Calculated properties

With RPBE, we obtain for Ag$_3$LiZn$_2$S$_4$ in Imm2, orthorhombic (under 5 GPa pressure) an atomic volume of 19.0 A^3/atom.
Calculations on PbSbS$_2$Br in C2/m, monoclinic (uniaxial strain ε = -1% along [100]) with r2SCAN+rVV10 (remark: doubtful) yield a directionally averaged hole effective mass (harmonic mean) of 0.739 m₀.
With DFT-PBE, we obtain for Ti$_2$CdPb in Pmmm, orthorhombic (under biaxial strain of +0.75% in the (001) plane) an atomic volume of 20.1 A^3/atom.
With DFT-PBEsol, we obtain for CsCl-type LiAg a volumetric mass density of 6.342 g/cm^3, a mean nearest-neighbour distance of 2.693 Å, a length of lattice vector a of 3.109 Å and an avg. NN distance at the Li site (8 neighbors) of 2.693 Å. In the lab, it shows a density of 5.99 g/cm³ (CsCl type) and a = 3.169 Å (CsCl type).
Calculations on an atomically thin sheet of TiSn$_2$SSe$_5$ with rev-vdW-DF2 (remark: doubtful) yield a workfunction of 5.97 eV.
Calculations on Pb$_2$GaTaN$_4$ in P4mm, tetragonal (under 6 GPa pressure) with DFT-PBEsol yield a dilatation ΔV/V of -4.119 %.
With DFT (r2SCAN), we obtain for Cs6OCl4 in R-3c (+2% uniaxial strain along [0001], other dimensions held) a calculated electronic band gap of 2.50 eV.
With DFT-PBEsol, we obtain for Cd$_3$SSe$_2$ in P3m1, trigonal a volumetric mass density of 5.390 g/cm^3, a mean nearest-neighbour distance of 2.580 Å, a length of lattice vector a of 4.244 Å, a cell parameter along the c axis of 10.41 Å and an avg. NN distance at the Cd site (4 neighbors) of 2.601 Å.
With vdW-DF-cx, we obtain for La3Si2N3O4 in Immm (+2.25% biaxial strain in the (001) plane) a CBM effective mass of 0.53 m₀.
Calculations on rutile TiO2 in P42/mnm with PBE+U yield a calculated electronic band gap of 2.14 eV. In the lab, it shows a band gap of 3.1 eV (rutile, nominal reported gap).
With optB86b-vdW, we obtain for theta-tantalum mononitride a calculated electronic band gap of 0.00 eV. As measured, TaN (ε, hexagonal B35) has a band gap of 0 eV (a metal, no gap).
Calculations on an atomically thin sheet of tungsten telluride with DFT-PBEsol yield an EA of 3.55 eV.
Calculations on ScIn$_2$GaO$_6$ in R3, rhombohedral with DFT (r2SCAN) yield a single-crystal elastic constant C33 of 256.0 GPa, a single-crystal elastic constant C44 of 76.87 GPa, a VRH Poisson's ratio of 0.312, a polycrystalline longitudinal sound velocity of 6.840 km/s, a transverse elastic wave velocity in the polycrystal of 3.573 km/s and a Θ$_D$ (elastic) of 525.6 K.
With DFT-PBE, we obtain for HfTaSi$_4$ in F222, orthorhombic a length of lattice vector a of 4.939 Å, a lattice constant b of 8.491 Å, a cell parameter along the c axis of 8.789 Å, a volumetric mass density of 8.502 g/cm^3, a mean nearest-neighbour distance of 2.595 Å and a minimum distance from Si to its nearest neighbors of 2.568 Å.
Calculations on ordered Hf$_{0.25}$Ti$_{0.75}$Si in Pm, monoclinic (under biaxial strain of -2% in the (001) plane) with SevenNet-0 (machine-learned potential) yield a strain-induced change in total energy of 8.193 meV atom⁻¹ and an average in-plane normal stress (+ tensile, − compressive) of -4.382 GPa.
Calculations on a sheet of Bi2SSeTe (+0.75% biaxial strain in its plane) with HSE03 yield a calculated electronic band gap of 1.63 eV.